{"formula": "B1 Br6 I3 Nd2", "sg": "P63/mcm", "xc": "r²SCAN", "average volume per atom [Å³/atom]": 41.8}
{"formula": "Bi8 Cs1 W60 Zr8", "sg": "P4/mmm", "xc": "r2SCAN+rVV10", "average volume per atom [Å³/atom]": 19.4}
{"formula": "O24 Sn1 Ti11", "sg": "P-31m", "xc": "r²SCAN", "average volume per atom [Å³/atom]": 10.4}
{"formula": "Cs1 S2 Tb1", "sg": "R-3m", "xc": "r2SCAN+rVV10", "average volume per atom [Å³/atom]": 28.8}